Computed values

According to GFN1-xTB (tight binding), GeC [P3m1, trigonal] (external pressure of 20 GPa) (remark: without LO-TO splitting) has a highest zone-center phonon of 791 cm-1.
At the PBEsol level, Ba₇Ga₃O₂ [Cmmm, orthorhombic] (remark: without LO-TO splitting) shows a highest zone-center phonon of 264 cm-1.
At the PBEsol level, cubic perovskite LaAlO₃ (remark: without LO-TO splitting) shows a highest zone-center phonon of 680 cm-1.
At the SevenNet-l3i5+D3(BJ) (machine-learned potential) level, CsScSe2 [C2/c] (remark: without LO-TO splitting) shows a highest zone-center phonon of 335 cm-1.
According to SevenNet-l3i5 (machine-learned potential), V₅MnFe₄ [P4/mmm, tetragonal] (remark: without LO-TO splitting) has a highest zone-center phonon of 281 cm-1.
At the PBEsol level, Zr₄GaSi [I422, tetragonal] (remark: without LO-TO splitting) shows a highest zone-center phonon of 315 cm-1.
At the r2SCAN+D3(BJ) level, C₆H₁₄N₄O₄Te₂ [P1̄, triclinic] (external pressure of 2 GPa) (remark: without LO-TO splitting) shows a highest zone-center phonon of 3533 cm-1.
According to MACE-MPA-0 (machine-learned potential), Eu₂ZnH₆ [P3̄m1, trigonal] (remark: without LO-TO splitting) has a highest zone-center phonon of 1229 cm-1.